1. F occupying the oxygen site in a-InGaZnO4 cooled from the melt at 3 K/ps, O site, original bond lengths 1.97 Å (Zn) and 2.10, 2.27, 2.45 Å (In): HSE06 (relaxed in HSE06) (remark: a learned potential made the glass; not checked against measurements; one site in one model; includes a lasting rearrangement of the glass) (+/−) thermodynamic transition level below the conduction band edge -0.47 eV